Calculated properties

With LAK, we obtain for MgAg2SnTe2Se2 (space group Fmm2, No. 42) (remark: doubtful: it includes the strain energy of another functional's geometry) an energy of formation of -0.47 eV/atom.
Calculations on LaScV2O8 (space group I-4m2) with DFT-r2SCAN yield a mean electron mass of 1.20 m_e.
Calculations on a Sc5Ag4Al(110) slab (space group P4/mmm, No. 123) (9.6 Å thick layer) with DFT (LDA) yield a computed band gap of 0.00 eV.
Calculations on BaPbTiSnO6 (space group Pmmm, No. 47) with GAM yield a volume of 13.8 Å³/atom.
Calculations on AuSbTe (space group C2/m) with DFT-PBEsol yield a volume of 26.0 Å³/atom.
Calculations on a La3Zn2(101) slab (space group I4/mmm, No. 139) (11.0 Å thick layer) with DFT-r2SCAN yield a mean distance to the nearest neighbour of 3.134 Å, a distance between the film's outermost nuclei of 10.16 Å and a shortest distance between two atoms of 3.018 Å.
With HSEsol, we obtain for the (001) facet of Hf3N4 (hafnium(IV) nitride) (space group C2/m, No. 12) (5.4 Å thick layer) (remark: doubtful: it includes the strain energy of another functional's geometry) a surface energy of 1.57 J/m2.
With PET-OMat-S (machine-learned potential), we obtain for Ir4Sb3AsS4 (space group R3, No. 146) a volume of 18.4 Å³/atom.
With DFT-r2SCAN, we obtain for the (110) surface of LaYAuZn (space group P4mm) (10.2 Å film) a density of states within about 0.2 eV of the Fermi level of 0.771 states/eV per atom.
Calculations on a ScCuIn(11-20) slab (space group P63/mmc, No. 194) (6.7 Å thick layer) with DFT-PBEsol yield a work function of 4.30 eV.
Calculations on TaNi2Al2Ge (space group I4/mmm, No. 139) with SCAN yield a density of states within about 0.4 eV of the Fermi level of 0.305 states/eV per atom.
Calculations on the (110) surface of CdSiP2 (space group I-42d) (14.0 Å film) with DFT-PBEsol yield a surface energy of 0.81 J/m2.
With DFT-r2SCAN, we obtain for a HfZrAs2S2(100) slab (space group Imm2, No. 44) (3.6 Å thick layer) an electron affinity of 3.86 eV.
Calculations on Sr2GeAsSb (space group P-1, No. 2) with rMS-RPBEl yield a density of states within about 0.2 eV of the Fermi level of 0.135 states/eV per atom.
With DFT-HSE06, we obtain for the point defect P(O) (site 2 of 4) in β-copper(II) orthovanadate (substitution level 1/16) (remark: not the ground state; doubtful) a computed widest gap near the Fermi level of 0.498 eV. Experimentally, undoped Cu3V2O8 (phase not stated) has a band gap of 2.0 eV (indirect).
With DFT-HSE06, we obtain for a Fe3PtPd2(110) slab (space group Pmmm, No. 47) (8.7 Å thick layer) a computed band gap of 0.00 eV.
With DFT-r2SCAN, we obtain for a TaPd(110) slab (space group P4/mmm, No. 123) (7.9 Å thick layer) a density of states within about 0.2 eV of the Fermi level of 1.109 states/eV per atom.
With DFT-r2SCAN, we obtain for the point defect Vac(Sc)^{0} in Sc3O (space group P63/mcm, No. 193) (supercell size: 24 atoms, chemical potential limit: Sc-rich) a defect formation energy of 2.29 eV.
Calculations on a LaRu2GeP(100) slab (space group I4mm, No. 107) (4.1 Å thick layer) with DFT-r2SCAN yield a work function of 4.11 eV.
With DFT (LDA), we obtain for Y4ZnAl3 (space group P4/mmm, No. 123) a density of states within about 0.2 eV of the Fermi level of 0.500 states/eV per atom.
With DFT-HSE06, we obtain for Sr3CaF8 (space group I4/mmm) a computed widest gap near the Fermi level of 9.046 eV and a computed gap between filled and empty levels of 9.046 eV.
With r²SCAN+rVV10, we obtain for Al5AsSb4 (space group Imm2, No. 44) a hole mass (harmonic mean over directions) of 0.310 m_e.
With WC, we obtain for Ta4VMo (space group I4/mmm, No. 139) a density of states within about 0.4 eV of the Fermi level of 1.254 states/eV per atom.
Calculations on the point defect Ga(Zn) in ZnAlPS (space group R3m, No. 160) (substitution level 1/16) with rev-vdW-DF2 yield a computed widest gap near the Fermi level of 1.787 eV and a computed gap between filled and empty levels of 0.000 eV.